r2SCAN predicts that CdHgSTe (#25) (+0.8% biaxial strain in the (001) plane) (remark: without LO-TO splitting) has a maximum zone-center phonon frequency (no LO-TO splitting) of 257 cm⁻¹.
HSE06 predicts that InYTe2 (R3m) has a computed electronic band gap of 0.48 eV.
HSE06 gives ZrNb2Mo (P4/mmm) a heat of formation of 0.00 eV per atom.
r2SCAN gives RbPtO6Br (#149) (on the lattice of RbPtO6I) (remark: without LO-TO splitting) a maximum zone-center phonon frequency (no LO-TO splitting) of 669 cm⁻¹.